Simulation summary

crystal	symmetry	system	theory	remark	surface energy [J/m²]
trigonal Ba2MgSn6	P-3m1, no. 164	(10-10) slab, 6.0 Å slab	r2SCAN+rVV10+SOC	doubtful: it includes the strain energy of another functional's geometry	0.55
cubic YPtPdIn	F-43m, no. 216	(110) slab, 4.7 Å slab	DFT-r2SCAN	-	1.02